Relaxed structures from a DFT study of the reaction Nb-O + HF → Nb-F + H-O of one molecule with one Nb-O bond in amorphous Nb2O5

They can include metastable forms, forms that only their symmetry keeps from distorting, and reference structures, such as a clean host or a free molecule. Many lattices were held, and may come from another functional. Learned potentials proposed many of the starting structures, and made any amorphous part.

A cell of the film after the reaction (1 F, 1 H, 30 Nb and 75 O atoms), relaxed in r2SCAN+rVV10:
107
Lattice="11.3899 -0.5111 0.0413 -0.4884 11.5831 0.5263 0.0426 0.534 10.9137" pbc="T T T"
O 10.015 0.541 0.375
O 10.133 7.051 0.816
Nb 0.515 8.543 0.849
O 3.244 2.228 0.89
O 2.598 4.754 0.913
O 7.491 7.229 0.856
O 7.335 0.024 0.953
O -0.021 3.956 1.037
Nb 10.309 5.053 1.1
O 8.52 4.696 1.229
Nb 6.569 5.407 1.267
Nb 3.051 6.5 1.253
O 4.926 9.698 1.326
O 4.888 6.397 1.376
Nb 1.662 3.081 1.531
O 2.42 8.547 1.509
O 5.79 3.792 1.666
O 8.976 9.617 1.845
Nb 8.898 -0.119 1.862
O 5.562 1.247 2.26
O 0.738 1.609 2.588
O 0.056 9.086 2.607
Nb 5.31 11.013 2.735
O 10.705 5.473 2.931
O 8.91 1.325 3.024
O 3.288 10.855 2.957
O 2.652 6.41 3.142
O 2.067 3.723 3.224
O 6.725 5.838 3.175
Nb 5.409 2.834 3.388
O 8.616 7.676 3.353
O 7.061 10.359 3.57
Nb 10.055 8.67 3.906
O 4.519 4.461 3.999
O 9.828 10.582 4.095
Nb 0.376 0.819 4.225
O 7.003 2.866 4.235
O 4.096 1.901 4.386
Nb 2.793 5.082 4.457
O 9.8 3.595 4.605
Nb 7.296 6.873 4.583
O 5.721 8.245 4.731
Nb 2.919 10.506 4.748
O 4.976 10.807 4.694
O 0.995 10.816 4.793
Nb 8.766 2.064 4.923
Nb 10.578 5.342 4.895
O 0.967 5.365 5.088
O 10.725 7.378 5.067
O 3.221 8.76 5.135
O 7.639 0.359 5.173
O 10.324 1.013 5.307
O 8.607 5.814 5.287
O 1.589 1.631 5.442
O 8.158 8.664 5.616
Nb 6.713 10.212 5.561
O 3.521 6.279 5.909
Nb 3.339 1.651 6.23
O 3.058 3.828 6.311
Nb 4.624 7.851 6.308
O 6.327 6.635 6.356
O 3.162 11.407 6.471
O 5.303 2.153 6.685
O 8.111 2.524 6.688
O 10.548 5.008 6.928
O 5.403 9.575 6.953
O 10.262 9.411 7.24
O 7.733 10.241 7.454
Nb 8.618 8.437 7.569
H 2.798 9.591 7.566
O 5.503 4.462 7.749
Nb 3.614 5.012 7.694
O 2.943 8.629 7.693
F 1.218 10.791 7.786
Nb 6.581 2.552 7.869
O 8.566 6.501 7.952
O 3.046 1.657 8.115
O 4.681 6.758 8.105
O 6.901 0.641 8.275
O 2.045 6.082 8.335
Nb 6.605 6.07 8.391
Nb 9.624 4.7 8.453
O 11.18 0.071 8.593
O 7.72 4.244 8.58
O 6.912 8.171 8.594
O 0.241 8.294 8.733
O 10.209 2.895 8.899
Nb -0.225 10.256 8.876
Nb 6.368 10.358 8.879
Nb 1.949 7.719 9.136
O 3.309 4.035 9.226
O 9.321 8.874 9.369
O 4.577 10.136 9.45
O 5.399 2.383 9.569
Nb 11.048 1.493 9.79
Nb 3.611 2.227 9.937
O 10.287 5.473 9.961
O 1.611 9.771 10.135
O 6.396 5.894 10.209
O 1.297 2.487 10.387
O 3.45 7.973 10.395
O 7.383 10.182 10.413
O 10.798 9.858 10.953
Nb 3.538 10.13 11.031
O 3.036 11.906 11.018
O 1.104 7.267 11.189
Nb 8.713 9.025 11.288

A cell of the film with the gas or its products, at a minimum along the reaction's path (1 F, 1 H, 30 Nb and 75 O atoms), relaxed in r2SCAN+rVV10:
107
Lattice="11.7496 0.6329 -0.6674 0.645 11.8443 -0.1247 -0.666 -0.1258 11.2873" pbc="T T T"
Nb 10.292 3.878 0.125
O 1.931 1.249 0.193
O 3.076 9.397 0.298
Nb 5.36 5.592 0.373
Nb 6.407 11.979 0.418
O 4.6 1.599 0.542
Nb 11.537 10.677 0.46
O 11.776 6.742 0.628
O 11.169 2.231 0.651
O 8.95 5.046 0.79
O 3.87 4.325 0.899
O 8.014 10.613 0.882
O 4.385 6.938 1.203
Nb 8.486 8.741 1.161
O 10.443 9.217 1.218
O 6.561 4.889 1.531
O 7.202 7.518 1.633
Nb 2.934 8.139 1.577
O 5.4 10.898 1.585
Nb 3.623 2.714 1.74
O 1.311 11.012 1.723
Nb 1.047 0.99 1.98
O 11.069 4.308 1.981
O 10.42 11.805 1.97
O 6.847 1.009 2.093
O 1.024 8.583 2.134
O 1.806 3.017 2.169
Nb 11.66 7.738 2.169
O 9.587 7.266 2.294
Nb 8.159 5.861 2.37
Nb 8.724 11.642 2.568
O 3.002 0.716 2.668
F 2.092 6.608 2.782
O 3.812 9.129 2.925
O 8.337 9.765 3.198
O 4.611 2.952 3.292
Nb 4.406 10.896 3.252
O 8.961 4.856 3.725
O 0.58 1.507 3.787
O 6.785 6.246 3.789
Nb 0.559 3.402 3.947
O 11.673 8.681 4.022
O 0.238 5.546 4.145
O 5.941 10.743 4.232
O 8.585 12.018 4.473
O 2.937 10.908 4.646
O 2.402 3.849 4.718
O 11.258 3.909 4.865
H 0.643 5.911 4.948
Nb 4.106 3.246 5.144
Nb 7.668 9.957 5.056
Nb 9.497 4.207 5.502
O 5.234 4.745 5.46
Nb 6.239 6.35 5.533
O 7.093 8.335 5.472
O 3.55 1.409 5.578
O 8.705 2.57 5.611
O 4.655 7.387 5.729
O 5.948 2.228 5.759
Nb 11.27 9.222 5.757
O 9.544 9.852 5.76
O 8.147 5.752 6.115
Nb 7.344 1.221 6.155
O 10.63 7.371 6.22
O 0.567 10.23 6.301
Nb 2.431 10.579 6.364
O 7.159 11.202 6.48
O 2.905 8.814 6.734
O 3.706 3.276 7.19
O 10.136 4.739 7.18
O 4.288 11.042 7.181
O 1.565 0.466 7.483
Nb 3.425 1.24 7.466
Nb 9.477 6.591 7.451
Nb 4.155 7.585 7.613
O 5.919 6.478 7.666
O 3.262 5.865 7.822
O 7.973 1.35 7.907
O 8.264 7.966 7.871
O 0.451 8.423 8.215
O 5.064 0.944 8.279
O 5.584 8.872 8.297
Nb 6.032 10.763 8.349
O 11.151 1.895 8.672
Nb 3.039 4.23 8.763
O 2.454 2.184 9.027
O 10.733 6.985 8.955
O 7.729 10.975 8.995
O 8.263 5.736 9.092
Nb 7.067 7.062 9.178
O 3.083 8.085 9.203
O 1.717 10.678 9.36
Nb 1.025 0.798 9.594
O 1.422 4.688 9.639
Nb 7.959 0.908 9.788
Nb 1.451 8.848 9.756
O 4.365 4.344 9.966
O 5.251 10.981 10.088
O 11.52 9.814 10.211
O 8.571 2.681 10.28
O 10.934 4.522 10.382
O 5.654 6.52 10.41
O 9.861 11.746 10.596
O 7.795 8.202 10.654
O 6.461 1.067 10.787
Nb 0.141 5.594 10.763
O 1.311 7.045 11.121

A cell of the film after the reaction (1 F, 1 H, 30 Nb and 75 O atoms), relaxed in r2SCAN+rVV10:
107
Lattice="11.7496 0.6329 -0.6674 0.645 11.8443 -0.1247 -0.666 -0.1258 11.2873" pbc="T T T"
O 1.975 7.172 -0.165
Nb 10.296 3.879 0.128
O 1.915 1.212 0.176
O 3.071 9.401 0.296
Nb 5.363 5.597 0.374
Nb 6.401 11.984 0.419
O 4.59 1.603 0.543
Nb 11.537 10.679 0.462
O 11.771 6.74 0.628
O 11.169 2.229 0.652
O 8.956 5.05 0.791
O 3.879 4.333 0.912
O 8.008 10.616 0.883
O 4.389 6.947 1.198
Nb 8.486 8.745 1.16
O 10.442 9.221 1.216
O 6.566 4.893 1.53
O 7.203 7.521 1.631
Nb 2.933 8.142 1.576
O 5.396 10.899 1.584
O 1.307 11.01 1.742
Nb 3.635 2.721 1.754
Nb 1.052 0.988 1.969
O 11.077 4.308 1.978
O 10.414 11.81 1.97
O 6.838 1.01 2.094
O 1.023 8.579 2.133
O 1.812 3.013 2.151
Nb 11.658 7.736 2.169
O 9.588 7.271 2.295
Nb 8.162 5.863 2.371
Nb 8.719 11.645 2.568
O 3.005 0.72 2.67
F 2.097 6.601 2.772
O 3.809 9.132 2.924
O 8.339 9.767 3.198
O 4.629 2.951 3.302
Nb 4.405 10.899 3.254
O 8.964 4.856 3.724
O 0.588 1.511 3.783
O 6.787 6.247 3.789
Nb 0.564 3.399 3.947
O 11.672 8.678 4.021
O 0.234 5.546 4.143
O 5.941 10.744 4.23
O 8.583 12.019 4.474
O 2.409 3.845 4.709
O 2.938 10.906 4.65
O 11.263 3.914 4.864
H 0.582 5.913 4.97
Nb 4.112 3.249 5.15
Nb 7.668 9.96 5.057
Nb 9.5 4.205 5.501
O 5.234 4.751 5.463
Nb 6.243 6.353 5.533
O 7.094 8.336 5.471
O 3.559 1.408 5.577
O 8.712 2.567 5.61
O 4.657 7.389 5.73
O 5.955 2.236 5.769
Nb 11.269 9.219 5.758
O 9.543 9.85 5.762
O 8.149 5.75 6.114
Nb 7.348 1.223 6.159
O 10.631 7.364 6.214
O 0.566 10.225 6.302
Nb 2.43 10.576 6.366
O 7.159 11.204 6.482
O 2.906 8.811 6.739
O 3.706 3.275 7.191
O 10.136 4.735 7.181
O 4.285 11.042 7.186
O 1.562 0.472 7.468
Nb 3.425 1.24 7.464
Nb 9.478 6.589 7.451
Nb 4.158 7.581 7.614
O 5.923 6.479 7.664
O 3.266 5.861 7.826
O 7.976 1.35 7.911
O 8.267 7.965 7.868
O 0.447 8.414 8.216
O 5.063 0.944 8.279
O 5.584 8.871 8.3
Nb 6.031 10.763 8.352
O 11.143 1.884 8.654
Nb 3.038 4.226 8.768
O 2.449 2.182 9.025
O 10.735 6.982 8.953
O 7.726 10.977 8.998
O 8.266 5.738 9.093
Nb 7.07 7.066 9.178
O 3.084 8.079 9.206
O 1.724 10.669 9.331
Nb 1.018 0.789 9.577
O 1.425 4.688 9.646
Nb 7.956 0.91 9.792
Nb 1.454 8.845 9.752
O 4.364 4.343 9.972
O 5.247 10.983 10.089
O 11.524 9.824 10.211
O 8.569 2.681 10.287
O 10.936 4.518 10.379
O 5.656 6.522 10.405
O 9.857 11.747 10.599
O 7.796 8.206 10.652
O 6.455 1.069 10.787
Nb 0.14 5.593 10.765

A cell of the film after the reaction (1 F, 1 H, 30 Nb and 75 O atoms), relaxed in r2SCAN+rVV10:
107
Lattice="11.3899 -0.5111 0.0413 -0.4884 11.5831 0.5263 0.0426 0.534 10.9137" pbc="T T T"
O 10.067 0.471 0.3
O 10.067 7.048 0.827
Nb 0.576 8.459 0.762
O 3.277 2.199 0.858
O 2.586 4.662 0.913
O 0.874 6.563 0.945
O 7.418 7.261 0.879
O 7.382 0.066 0.965
O -0.019 3.901 1.123
O 8.519 4.795 1.226
Nb 10.421 5.06 1.232
O 4.876 6.383 1.2
Nb 6.656 5.382 1.254
Nb 3.057 6.426 1.273
O 5.011 9.674 1.403
Nb 1.692 3.032 1.509
O 2.552 8.437 1.452
O 5.827 3.792 1.744
Nb 8.95 -0.128 1.844
O 8.978 9.611 1.859
O 5.567 1.238 2.267
O 0.144 9.065 2.517
O 0.795 1.553 2.595
Nb 5.361 11.005 2.754
O 9.044 1.297 3.04
O 3.314 10.828 2.965
O 10.585 5.372 3.066
O 2.132 3.646 3.246
O 6.695 5.882 3.167
O 2.821 6.296 3.159
O 8.739 7.64 3.344
Nb 5.5 2.798 3.422
O 7.119 10.396 3.581
Nb 10.201 8.63 3.871
O 4.619 4.343 4.114
O 9.906 10.517 4.095
Nb 0.426 0.762 4.226
O 7.126 2.827 4.22
O 4.133 1.788 4.419
Nb 2.835 4.952 4.46
Nb 7.403 6.863 4.537
O 5.845 8.249 4.643
O 5.02 10.808 4.725
O 9.951 3.511 4.79
Nb 2.991 10.466 4.754
O 1.043 10.761 4.812
Nb 8.855 2.002 4.954
Nb 10.637 5.303 5.043
O 3.308 8.712 5.022
O 1.069 5.406 5.124
O 10.836 7.36 5.071
O 7.693 0.345 5.21
O 10.37 0.895 5.345
O 8.681 5.775 5.289
O 1.61 1.602 5.465
O 8.223 8.647 5.622
Nb 6.807 10.193 5.572
O 3.685 6.236 5.824
Nb 3.379 1.633 6.21
Nb 4.774 7.771 6.173
O 3.071 3.81 6.33
O 6.446 6.627 6.313
O 5.332 2.138 6.639
O 3.023 11.327 6.592
O 8.159 2.451 6.721
O 5.519 9.526 6.907
O 10.646 5.04 7.036
O 10.315 9.263 7.292
H 2.044 10.38 7.445
F 3.364 8.592 7.462
O 7.801 10.209 7.496
Nb 8.622 8.361 7.573
O 5.536 4.44 7.684
Nb 3.635 5.059 7.669
Nb 6.603 2.521 7.843
O 1.383 9.746 7.861
O 2.034 6.27 8.007
O 8.606 6.428 7.985
O 3.098 1.662 8.146
O 4.767 6.722 8.067
O 6.781 0.574 8.261
O 0.071 0.511 8.44
Nb 6.639 6 8.392
Nb 9.659 4.625 8.523
O 7.753 4.17 8.595
O 6.943 8.115 8.6
Nb 2.027 7.939 8.761
O 10.284 2.786 8.858
Nb -0.252 10.185 8.947
Nb 6.373 10.294 8.872
O 3.296 4.131 9.213
O 9.338 8.794 9.376
O 0.321 8.24 9.507
O 5.481 2.516 9.56
O 4.6 9.89 9.553
Nb 11.137 1.401 9.745
Nb 3.699 2.295 9.904
O 10.318 5.343 10.026
O 6.441 5.824 10.197
O 3.079 7.695 10.221
O 1.315 2.497 10.402
O 1.688 10.096 10.376
O 7.433 10.18 10.36
O 3.872 0.441 10.529
O 10.735 9.84 10.958
Nb 3.584 10.207 11.098
Nb 8.73 8.983 11.322

A cell of the film with the gas or its products, at a minimum along the reaction's path (1 F, 1 H, 30 Nb and 75 O atoms), relaxed in r2SCAN+rVV10:
107
Lattice="11.7496 0.6329 -0.6674 0.645 11.8443 -0.1247 -0.666 -0.1258 11.2873" pbc="T T T"
O 1.844 0.993 0.196
Nb 10.374 3.9 0.195
O 3.153 9.554 0.236
Nb 5.365 5.596 0.389
Nb 11.447 10.815 0.446
Nb 6.38 12.02 0.399
O 4.533 1.622 0.55
O 11.787 6.788 0.596
O 11.214 2.2 0.692
O 9.007 5.086 0.808
O 8.028 10.641 0.896
O 3.915 4.353 1.015
Nb 8.572 8.792 1.191
O 10.551 9.319 1.218
O 4.399 6.94 1.27
O 6.605 4.91 1.51
Nb 3.041 8.252 1.458
O 5.437 10.957 1.617
O 7.27 7.574 1.652
Nb 3.67 2.721 1.835
O 1.252 10.907 1.943
Nb 1.066 0.918 2.035
O 11.084 4.281 2.025
O 10.352 11.957 1.953
O 6.807 1.056 2.098
O 1.829 2.961 2.111
O 9.626 7.287 2.325
Nb 8.17 5.889 2.37
Nb 11.667 7.611 2.379
O 1.413 8.039 2.426
Nb 8.686 11.705 2.577
O 3.019 0.718 2.705
O 3.916 9.169 2.886
O 8.396 9.801 3.227
Nb 4.449 10.912 3.298
O 4.715 2.911 3.355
O 8.969 4.899 3.739
O 0.637 1.545 3.827
O 6.78 6.262 3.785
O 0.642 5.561 3.873
Nb 0.617 3.441 3.993
O 11.514 8.704 4.042
O 5.999 10.758 4.255
O 8.592 12.055 4.497
O 2.487 3.763 4.686
O 2.981 10.884 4.685
O 11.289 4.083 4.877
Nb 7.693 9.978 5.082
Nb 4.186 3.222 5.202
Nb 9.498 4.261 5.529
O 5.261 4.761 5.49
Nb 6.257 6.369 5.539
O 7.13 8.349 5.49
O 3.646 1.366 5.615
O 8.757 2.599 5.627
O 4.676 7.407 5.74
O 6.003 2.247 5.805
Nb 11.246 9.242 5.807
O 9.547 9.914 5.853
O 8.154 5.779 6.128
Nb 7.404 1.239 6.182
O 10.583 7.388 6.248
O 0.583 10.204 6.322
Nb 2.455 10.573 6.403
O 7.174 11.215 6.51
O 2.91 8.799 6.755
O 3.66 3.272 7.208
O 10.111 4.755 7.228
O 4.284 11.027 7.237
O 1.58 0.501 7.451
Nb 3.445 1.241 7.492
Nb 9.478 6.617 7.503
Nb 4.16 7.559 7.629
O 5.926 6.501 7.678
O 8.136 1.221 7.905
O 3.283 5.859 7.864
O 8.274 8.004 7.925
F 6.897 3.651 8.206
O 5.093 0.943 8.288
O 0.414 8.391 8.262
O 5.624 8.856 8.361
Nb 6.06 10.762 8.37
O 11.167 1.94 8.646
H 7.425 4.358 8.591
Nb 3.017 4.22 8.829
O 10.693 6.999 9.012
O 2.463 2.172 9.084
O 8.155 5.732 9.083
O 7.712 10.994 9.067
Nb 7.027 7.156 9.203
O 3.107 8.11 9.212
O 1.7 10.659 9.218
Nb 1.02 0.782 9.583
O 1.466 4.715 9.737
Nb 1.472 8.863 9.736
Nb 7.929 1.017 9.787
O 4.358 4.344 10.028
O 5.216 11.005 10.098
O 8.606 2.711 10.35
O 10.975 4.512 10.39
O 5.623 6.583 10.431
O 9.84 11.815 10.548
O 7.84 8.228 10.686
O 6.414 1.139 10.78
Nb 0.114 5.662 10.861
O -0.126 9.245 11.008
O 1.379 7.111 11.106

A cell of the film after the reaction (1 F, 1 H, 30 Nb and 75 O atoms), relaxed in r2SCAN+rVV10:
107
Lattice="11.7496 0.6329 -0.6674 0.645 11.8443 -0.1247 -0.666 -0.1258 11.2873" pbc="T T T"
O 1.999 0.811 0.128
O 3.084 9.558 0.168
Nb 10.074 3.786 0.289
O 11.396 2.197 0.413
Nb 5.341 5.615 0.365
Nb 11.393 10.841 0.382
Nb 6.335 12.037 0.419
O 8.883 2.413 0.456
O 11.714 6.662 0.53
O 4.507 1.672 0.601
O 8.939 5.226 0.769
O 8.017 10.713 0.864
O 3.877 4.409 1.03
O 10.54 9.31 1.146
O 4.375 6.997 1.203
Nb 8.546 8.859 1.174
Nb 3.018 8.289 1.43
O 6.568 4.957 1.515
O 5.388 10.975 1.602
O 7.238 7.654 1.67
Nb 1.089 0.881 1.902
Nb 3.671 2.778 1.864
O 1.228 10.868 1.87
O 6.788 1.089 2.042
O 1.808 2.945 2.039
O 10.963 4.138 1.962
O 10.36 11.923 1.95
O 9.591 7.341 2.317
Nb 11.621 7.566 2.323
Nb 8.111 5.961 2.38
O 1.391 7.93 2.353
Nb 8.682 11.777 2.59
O 3.041 0.759 2.734
O 3.844 9.227 2.849
O 8.379 9.877 3.19
Nb 4.408 10.963 3.324
O 4.753 2.968 3.372
O 0.597 1.478 3.717
O 8.954 4.96 3.718
O 0.538 5.465 3.776
O 6.725 6.287 3.787
Nb 0.571 3.349 3.914
O 11.538 8.643 3.99
O 5.98 10.8 4.248
O 8.543 12.12 4.499
O 2.432 3.71 4.619
O 2.971 10.882 4.712
O 11.258 4.002 4.798
Nb 7.677 10.02 5.063
Nb 4.149 3.254 5.184
O 7.116 8.38 5.443
Nb 9.485 4.267 5.498
O 5.181 4.816 5.5
O 3.68 1.375 5.566
Nb 6.22 6.404 5.553
O 8.738 2.614 5.669
Nb 11.222 9.199 5.747
O 4.663 7.46 5.771
O 9.543 9.923 5.779
O 5.993 2.34 5.877
O 8.108 5.761 6.131
O 10.516 7.389 6.199
Nb 7.357 1.284 6.259
O 0.551 10.178 6.28
Nb 2.406 10.566 6.425
O 7.192 11.22 6.53
O 2.887 8.8 6.775
O 3.566 3.287 7.176
O 10.139 4.769 7.162
O 4.239 11.033 7.273
O 1.545 0.538 7.388
Nb 3.431 1.225 7.437
Nb 9.427 6.62 7.492
O 5.915 6.51 7.682
Nb 4.163 7.61 7.674
O 3.284 5.874 7.934
O 8.25 8.037 7.88
O 7.885 1.406 8.028
O 5.083 0.952 8.211
O 0.389 8.349 8.195
O 5.619 8.884 8.369
Nb 6.07 10.81 8.406
Nb 3.004 4.223 8.82
O 10.714 6.977 8.947
O 2.542 2.098 9.1
O 8.213 5.817 9.089
O 1.626 10.647 9.082
Nb 7.036 7.166 9.199
O 3.08 8.135 9.218
O 7.671 11.14 9.155
O -0.424 1.564 9.392
Nb 1.1 0.769 9.543
H 10.994 3.743 9.542
F 8.765 3.05 9.6
O 1.414 4.589 9.735
Nb 1.401 8.868 9.683
Nb 7.853 1.224 9.981
O 4.346 4.32 10.031
O 5.16 11.044 10.096
O 10.832 4.402 10.267
O 11.574 9.895 10.262
O 5.613 6.581 10.415
O 9.781 11.846 10.505
O 6.188 1.29 10.627
O 7.789 8.286 10.675
Nb 0.099 5.636 10.829
O 1.322 7.082 11.036

A cell of the film after the reaction (1 F, 1 H, 30 Nb and 75 O atoms), relaxed in r2SCAN+rVV10:
107
Lattice="11.3899 -0.5111 0.0413 -0.4884 11.5831 0.5263 0.0426 0.534 10.9137" pbc="T T T"
O 10.004 0.459 0.372
O 3.27 2.226 0.698
Nb 0.563 8.426 0.748
O 2.587 4.646 0.813
O 7.444 7.263 0.801
O 10.066 7.057 0.884
O 0.853 6.538 0.965
O -0.003 3.885 1.098
Nb 3.079 6.39 1.138
O 8.52 4.779 1.203
Nb 6.704 5.434 1.199
O 4.904 6.386 1.183
O 7.376 0.317 1.296
Nb 10.437 5.031 1.273
Nb 1.709 2.977 1.421
O 2.562 8.422 1.378
O 4.988 9.809 1.399
O 5.817 3.795 1.614
O 8.827 9.677 1.76
Nb 8.976 -0.15 2
O 5.201 1.172 2.203
O 0.846 1.469 2.493
O 0.241 9.031 2.534
Nb 5.272 11.001 2.85
O 2.248 3.561 3.135
O 10.565 5.234 3.114
O 6.843 5.935 3.106
O 2.817 6.268 3.065
O 3.211 10.616 3.11
Nb 5.539 2.78 3.212
O 9.628 1.126 3.287
O 9 7.756 3.496
O 7.314 2.492 3.618
O 7.076 10.379 3.665
O 4.757 4.345 4.003
Nb 0.165 0.807 4.078
Nb 10.548 8.58 4.077
O 9.814 10.386 4.111
Nb 2.951 4.909 4.311
O 4.157 1.943 4.427
Nb 7.545 6.881 4.524
O 5.843 8.216 4.594
O 0.804 10.662 4.767
O 4.928 10.739 4.788
Nb 2.768 10.358 4.885
O 9.944 3.378 4.982
O 1.141 5.26 5.029
Nb 8.564 2.105 5.127
Nb 10.737 5.149 5.112
O 11.035 7.188 5.208
O 7.563 0.389 5.262
O 1.449 1.56 5.272
O 8.783 5.776 5.252
O 3.153 8.654 5.462
O 10.233 0.79 5.618
Nb 6.72 10.188 5.621
O 3.784 6.15 5.675
O 8.125 8.64 5.698
O 7.307 3.206 5.998
Nb 3.245 1.698 6.063
Nb 4.812 7.707 6.087
O 3.029 3.813 6.246
O 6.519 6.568 6.252
H 10.541 0.77 6.542
O 2.95 11.407 6.463
O 5.141 2.006 6.76
O 5.422 9.44 6.941
O 10.703 4.958 7.096
O 10.352 9.206 7.228
F 8.584 1.758 7.285
O 7.741 10.214 7.493
Nb 3.566 5.096 7.568
Nb 8.609 8.337 7.591
Nb 6.578 2.475 7.699
O 5.451 4.508 7.665
O 2.074 6.425 7.749
O 1.469 9.579 7.818
O 4.711 6.846 7.942
O 2.904 1.688 8.043
O 8.62 6.403 7.973
O 6.642 0.514 8.234
Nb 6.626 5.985 8.319
O 11.374 -0.055 8.414
O 7.745 4.114 8.506
Nb 9.648 4.585 8.561
O 6.941 8.08 8.582
Nb 1.918 7.98 8.741
Nb -0.151 10.137 8.838
Nb 6.325 10.27 8.874
O 10.326 2.779 8.958
O 3.14 4.155 9.083
O 9.362 8.846 9.334
O 5.379 2.547 9.379
O 0.245 8.115 9.52
O 4.549 9.798 9.556
Nb 3.606 2.297 9.72
Nb 11.058 1.296 9.784
O 10.269 5.331 10.056
O 6.459 5.83 10.132
O 3.063 7.601 10.154
O 1.681 9.975 10.266
O 7.404 10.183 10.341
O 3.746 0.436 10.421
O 1.25 2.373 10.406
O 10.78 9.827 10.93
Nb 3.554 10.23 11.069
Nb 8.767 9.012 11.277

A cell of the film with the gas or its products, at a minimum along the reaction's path (1 F, 1 H, 30 Nb and 75 O atoms), relaxed in r2SCAN+rVV10:
107
Lattice="11.7496 0.6329 -0.6674 0.645 11.8443 -0.1247 -0.666 -0.1258 11.2873" pbc="T T T"
Nb 10.293 3.902 0.131
O 1.971 1.383 0.325
Nb 5.274 5.578 0.295
O 3.131 9.434 0.38
Nb 6.369 12.033 0.425
O 4.585 1.653 0.492
Nb 11.451 10.776 0.464
O 11.172 2.24 0.644
O 11.78 6.776 0.621
O 8.909 5.101 0.73
O 3.732 4.345 0.813
O 7.978 10.639 0.899
Nb 8.481 8.784 1.132
O 4.357 6.915 1.19
O 10.441 9.303 1.197
O 6.491 4.889 1.448
Nb 3.45 2.719 1.617
O 7.181 7.56 1.599
Nb 3 8.183 1.645
O 5.365 11.008 1.618
O 1.232 10.984 1.88
O 10.937 4.299 2.005
O 10.35 11.907 1.98
O 6.805 1.043 2.112
Nb 0.956 1.003 2.17
O 1.691 3.077 2.242
Nb 8.069 5.869 2.282
O 9.534 7.284 2.275
Nb 11.542 7.67 2.319
O 1.206 8.228 2.35
Nb 8.674 11.676 2.593
O 2.931 0.761 2.694
O 3.905 9.236 2.947
O 4.441 2.97 3.2
O 8.32 9.783 3.227
Nb 4.397 10.997 3.309
F 3.176 6.839 3.639
O 8.835 4.891 3.677
O 6.678 6.265 3.726
O 0.495 1.59 3.875
O 0.493 5.62 3.893
Nb 0.498 3.594 3.955
O 11.432 8.726 4.051
O 5.962 10.85 4.246
H 3.706 7.117 4.492
O 8.592 12.033 4.501
O 2.356 3.82 4.745
O 2.874 10.948 4.658
O 11.172 4.125 4.848
Nb 4.064 3.216 5.075
Nb 7.623 9.972 5.071
O 5.224 4.709 5.419
O 6.972 8.364 5.44
Nb 9.388 4.282 5.477
Nb 6.188 6.332 5.471
O 3.525 1.388 5.565
O 8.653 2.621 5.584
O 4.502 7.308 5.606
O 5.901 2.216 5.708
Nb 11.191 9.232 5.82
O 9.476 9.87 5.855
Nb 7.306 1.243 6.147
O 8.08 5.811 6.076
O 10.603 7.399 6.319
O 0.528 10.216 6.328
Nb 2.383 10.611 6.376
O 7.127 11.236 6.496
O 2.867 8.826 6.698
O 3.593 3.286 7.152
O 10.01 4.757 7.191
O 4.25 11.054 7.171
O 1.524 0.463 7.544
Nb 3.362 1.27 7.465
Nb 9.427 6.605 7.525
O 5.829 6.548 7.592
Nb 4.066 7.595 7.589
O 3.175 5.906 7.785
O 8.194 8 7.837
O 7.9 1.432 7.91
O 4.989 0.977 8.291
O 0.434 8.488 8.31
O 5.542 8.903 8.282
Nb 5.979 10.793 8.355
Nb 2.926 4.251 8.73
O 11.156 1.874 8.809
O 10.623 7.037 9.036
O 7.684 11.029 8.995
O 2.404 2.217 9.055
O 8.136 5.79 9.066
Nb 6.965 7.148 9.137
O 3.092 8.124 9.195
O 1.74 10.721 9.507
O 1.357 4.743 9.633
Nb 1.043 0.832 9.734
Nb 7.906 0.959 9.776
Nb 1.462 8.867 9.823
O 4.295 4.36 9.895
O 5.224 10.997 10.103
O 8.553 2.699 10.3
O 11.573 9.832 10.339
O 10.917 4.535 10.374
O 5.563 6.559 10.366
O 7.742 8.25 10.626
O 9.83 11.773 10.573
O 6.43 1.125 10.79
Nb 0.083 5.675 10.833
O 1.338 7.085 11.116
